Simulation summary

r²SCAN predicts that a substitutional Cu dopant in hexagonal Ru (P63/mmc) has a net Bader charge of copper of 0.08 e, a μ(Cu) of 0.0 Bohr magnetons, a defect relaxation volume of -1.3 Å^3 and a nearest Cu–Ru separation of 2.65 Å.

r²SCAN on r²SCAN+rVV10 geometries predicts that a surface Cu atom (bonded to 9 Cu, and to O of the adsorbate; 0.1 Å above the adsorbate-free surface's top heavy atom; one of 2 alike) beside intact adsorbed HCHO on pristine copper (111) substrate (coverage 1.14 per nm²) has a Bader charge on Cu in the ground state of 0.18 e and an atoms-in-molecules (AIM) charge on Cu with the core vacancy present and its charge counted of 0.67 e.

r²SCAN gives an extra Cu atom in amorphous HfSiO4 (charge +2, mean over cells' lowest sites) (remark: a learned potential made the glass) a Cu Bader charge of 1.24 e and a total magnetisation of 1 Bohr magnetons.

r²SCAN gives interstitial Cu in ZrC (Fm-3m) a net Bader charge of copper of 0.11 e, a μ(Cu) of 0.0 Bohr magnetons, a defect relaxation volume of 15.6 Å^3, a nearest Cu–C separation of 2.06 Å and a nearest Cu–Zr separation of 2.31 Å.